DFT results

bixbyite In2O3 (Ia-3), Mg on In's site next to interstitial F, charge -1, spin 1/2, on the In site with 6 O at a mean 2.18 Å, about C1 symmetry, nucleus: In with 5 O at 2.12 to 2.20 Å and 1 F at 2.13 Å, 3.11 Å from the atom with the most spin
functional: HSE06
remark: a lower, rearranged state exists; the isotropic part lacks core polarization
smallest-magnitude principal component of the indium-115 hyperfine interaction: -15.4 MHz
A(¹¹⁵In) principal value (second largest in magnitude): -15.8 MHz
largest-magnitude principal value of the ¹¹⁵In hyperfine tensor: -16.3 MHz